{"formula": "monoclinic RuTiO4", "sg": "P21/c", "case": "(010) in-plane biaxial strain of +1%", "xc": "GGA-PBE", "D(E) averaged from about 0.4 eV below to about 0.4 eV above EF [states/eV per atom]": 0.654, "DOS spin polarization near EF [%]": -18.14, "maximum atom-resolved spin moment [μ_B]": 0.335, "ΔE vs. the undeformed cell [meV per atom]": 2.357, "average in-plane stress (tensile positive) [GPa]": 3.795}
{"formula": "W8CoPtSi2", "sg": "P422", "xc": "r²SCAN", "D(E) averaged from about 0.4 eV below to about 0.4 eV above EF [states/eV per atom]": 0.461}
{"formula": "monoclinic Si11C", "sg": "Pm", "case": "(001) in-plane biaxial strain of -1%", "xc": "DFT-LDA", "D(E) averaged from about 0.4 eV below to about 0.4 eV above EF [states/eV per atom]": 0.066}
{"formula": "orthorhombic Na5In3O4", "sg": "Pmm2", "case": "uniaxially strained by +1% along [010]", "xc": "GGA-PBE", "remark": "doubtful", "D(E) averaged from about 0.4 eV below to about 0.4 eV above EF [states/eV per atom]": 0.129}
{"formula": "trigonal Sn2CuAu", "sg": "P-3m1", "xc": "RPBE", "D(E) averaged from about 0.4 eV below to about 0.4 eV above EF [states/eV per atom]": 0.355}
{"formula": "orthorhombic MoW2NbSe8", "sg": "Imm2", "case": "pressurized to 3 GPa", "xc": "DFT-LDA", "remark": "doubtful", "D(E) averaged from about 0.4 eV below to about 0.4 eV above EF [states/eV per atom]": 0.269}
{"formula": "monoclinic TiHfSi4", "sg": "C2/m", "xc": "LAK", "D(E) averaged from about 0.4 eV below to about 0.4 eV above EF [states/eV per atom]": 0.231}
{"formula": "trigonal Ru2Nb3Ta3C4", "sg": "P-3m1", "case": "uniaxially strained by +1% along [1-100]", "xc": "GGA-PBE", "D(E) averaged from about 0.4 eV below to about 0.4 eV above EF [states/eV per atom]": 0.548, "ΔE vs. the undeformed cell [meV per atom]": 1.380, "uniaxial tensile stress (negative in compression) [GPa]": 3.468}
{"formula": "orthorhombic NiCo3Si8", "sg": "Cmmm", "case": "pressurized to 5 GPa", "xc": "optB88-vdW", "D(E) averaged from about 0.4 eV below to about 0.4 eV above EF [states/eV per atom]": 0.263}
{"formula": "monoclinic MoNb3S8", "sg": "Cm", "xc": "PBE+D3(BJ)", "D(E) averaged from about 0.4 eV below to about 0.4 eV above EF [states/eV per atom]": 0.514}
{"formula": "tetragonal MoReO6", "sg": "P4212", "case": "(100) in-plane biaxial strain of -3%", "xc": "optB88-vdW", "D(E) averaged from about 0.4 eV below to about 0.4 eV above EF [states/eV per atom]": 0.150}
{"formula": "monoclinic TiNb3Se8", "sg": "C2/m", "xc": "rSCAN", "D(E) averaged from about 0.4 eV below to about 0.4 eV above EF [states/eV per atom]": 0.611}
{"formula": "triclinic Ni3LiNa2O6", "sg": "P-1", "case": "(010) biaxial strain, ε∥ = -4.5%, ε⊥ = 0", "xc": "r²SCAN", "D(E) averaged from about 0.4 eV below to about 0.4 eV above EF [states/eV per atom]": 0.159, "DOS spin polarization near EF [%]": 99.94, "maximum atom-resolved spin moment [μ_B]": 0.826}
{"formula": "TiIrNi2Si8", "sg": "Cmmm", "xc": "GGA-PBE", "D(E) averaged from about 0.4 eV below to about 0.4 eV above EF [states/eV per atom]": 0.329}
{"formula": "monoclinic TaZr2HfSe8", "sg": "C2/m", "case": "shear strain of +2.4% between the [001] and [010] directions", "xc": "PBE+D3(BJ)", "remark": "doubtful", "D(E) averaged from about 0.4 eV below to about 0.4 eV above EF [states/eV per atom]": 0.284}
{"formula": "beta-pyrochlore W2CsO6", "case": "(001) in-plane biaxial strain of +2%", "xc": "GGA-PBE", "remark": "doubtful: the average over energy may be far from the value at the Fermi level itself, and can even change the other way", "D(E) averaged from about 0.4 eV below to about 0.4 eV above EF [states/eV per atom]": 0.505}